With PBEsol, we obtain for cesium nitrate (CsNO₃) (No. 155) an elastic constant C11 of 22.26 GPa, an elastic constant C12 of 11.42 GPa, an elastic constant C13 of 11.82 GPa, an elastic constant C33 of 14.81 GPa and an elastic constant C44 of 2.47 GPa.

With HSE06, we obtain for HfZr₂GeO₈ (No. 121) a calculated band gap of 5.83 eV.

With PET-OMat-S (machine-learned potential), we obtain for In₄Al₂AsSb₅ (No. 156) ((0001) plane strained biaxially by -2%) a volume of 32.3 Å³ per atom.

Calculations on Hf₃TiSe₅Te₃ (No. 156) (under 8 GPa pressure) with rVV10 yield a lowest optical phonon at the zone centre (negative if imaginary) of 26.58 cm⁻¹.

With r2SCAN, we obtain for Ga₅AlPAs₅ (No. 156) a formation energy of -0.48 eV per atom.

With optB86b-vdW, we obtain for germanium ditelluride (GeTe₂) (No. 60) (remark: doubtful: it includes the strain energy of another functional's geometry) a formation energy of 0.05 eV per atom.

Calculations on ZrPtPdIn (F-43m) with HSE03 yield a calculated band gap of 0.00 eV.

With PBEsol, we obtain for CsSrGaCl₆ (No. 149) an elastic constant C33 of 14.06 GPa, an elastic constant C44 of 5.94 GPa, a Poisson's ratio (Hill average) of 0.351, a longitudinal speed of sound in a polycrystal of 2.757 km/s, a transverse speed of sound in a polycrystal of 1.322 km/s and an elastic Debye temperature of 136.2 K.